[r²SCAN] RbK2(TeO3)F [Cm, #8]: E_f = -1.95 eV/atom
[r²SCAN] MgPtGe [F-43m, #216]: cell volume per atom = 18.4 Å³/atom
[r²SCAN] NaNbO3 [R3c]: stabilisation energy of the polar phase relative to the non-polar reference = 11.2 meV atom⁻¹, energy barrier for polarization reversal = 11.2 meV atom⁻¹
[r²SCAN] La3O4Br [R-3m]: optical dielectric constant = 4.09, lowest optical phonon frequency at Γ = 73 1/cm, frequency of the highest optical mode at the Γ point (LO–TO splitting included) = 597 1/cm, average frequency of the IR-active modes = 148 1/cm